Al diffusion within the Σ5 symmetric tilt grain boundary with (210) boundary plane and [001] tilt axis in fcc Cu by DFT-PBEsol (remark: the same calculation in r2SCAN missed its lab check) => segregation energy relative to the most stable site in bulk Cu (negative = favourable) -0.20 eV